We ran r2SCAN meta-GGA on YCoB2 (Pnma, No. 62) and found that its yttrium 4d occupation number per atom is 2.1, its occupied Y 4d band centre relative to the VBM is -2.95 eV, its cobalt 3d occupation number per atom is 7.8, its occupied Co 3d band centre relative to the VBM is -1.97 eV, its boron 2p occupation number per atom is 2.6 and its occupied B 2p band centre relative to the VBM is -3.90 eV. When Rb3V2Br9 (P6_3/mmc, No. 194) is calculated with r2SCAN+U+rVV10, the E_VBM − E_VBM(opposite spin) is 0.43 eV and the opposite-spin conduction band edge above the CBM is 1.14 eV. When Sr3Mn4Ge4 (I-43m) is calculated with r2SCAN meta-GGA, the E_form is -0.5 eV atom⁻¹. When Ta2CrFe (Fm-3m, No. 225) is calculated with r2SCAN meta-GGA, the absolute local spin moment on Cr including SOC is 0.13 μB and the absolute local spin moment on Fe including SOC is 0.66 μB.